Simulation summary

compound & symmetry & case & method & formation energy per atom [eV/atom] \\
\hline
CaMnSi & P4/nmm & - & r²SCAN+rVV10 & -0.53 \\
monoclinic Ni3Fe2Te2O12 & #5 & - & r2SCAN meta-GGA & -1.22 \\
rhombohedral GaGeBr3 & #161 & - & vdW-DF-cx & -0.52 \\
K3Bi8 & P-4m2 & - & r2SCAN meta-GGA & -0.24 \\
Mg5CdBi4 & R3m & - & r2SCAN meta-GGA & -0.25 \\
trigonal Rb2C6I & #164 & - & rev-vdW-DF2 & -0.34 \\
Zr3Pt3As4 & I-43d & - & r²SCAN+rVV10 & -1.00 \\
AgRuF4 & P21/c & - & r²SCAN+rVV10 & -1.65 \\
tetragonal CaCoGe & #129 & - & r2SCAN meta-GGA & -0.43 \\
Heusler LiAg2Sn & #225 & - & r2SCAN meta-GGA & -0.19 \\
tetragonal Sr3Cu2Fe2O5S2 & #139 & - & r2SCAN meta-GGA & -1.96 \\
hexagonal GdSc2Be3Si3 & #187 & - & r2SCAN meta-GGA & -0.63 \\
Be2GeSiN4 & I-42m & - & r²SCANh & -1.09 \\
monoclinic Lu2CuPS2 & #12 & - & r2SCAN meta-GGA & -1.72 \\
hexagonal NaSnAs & #186 & - & r2SCAN meta-GGA & -0.42 \\
elpasolite Cs2KEuF6 & - & - & DFT (PBE) & -3.12 \\
Ta12Re4PdSe2 & I4/mmm & no spin & r²SCAN+rVV10 & -0.37 \\
triclinic PbTeS11 & #1 & - & DFT (PBE) & -0.02 \\
LiNbO3-type PbNiO3 & - & - & r²SCAN+rVV10 & -1.14 \\
trigonal NaCdMoF6 & #163 & - & r²SCAN+U & -2.73 \\
orthorhombic WOs2B & #62 & - & DFT (PBE) & -0.10 \\
hexagonal AcI3 & #176 & - & DFT (PBEsol) & -1.60 \\
rhombohedral Sr3Nb2O8 & #166 & - & HSE06 hybrid DFT & -2.97 \\
hexagonal LiBaBi & #194 & - & DFT (PBE) & -0.86 \\
tetragonal SrIr4B4 & #86 & - & DFT (PBE) & -0.46 \\
rhombohedral Ce2CoNi3 & #166 & - & DFT (PBE) & -0.34 \\
tetragonal HoRu2Ge2 & #139 & - & DFT (PBE) & -0.62 \\
rhombohedral MgCrV2O6 & #146 & - & r2SCAN meta-GGA & -2.65 \\
orthorhombic BaFe3O6 & #63 & - & r²SCAN+rVV10 & -1.89 \\
monoclinic BaMgSnS4 & #9 & - & DFT (PBE) & -1.20 \\
Li2ZnS2 & P-4m2 & - & r²SCAN+rVV10 & -1.19 \\
tetragonal Ge2SiO6 & #122 & - & DFT (PBE) & -1.98 \\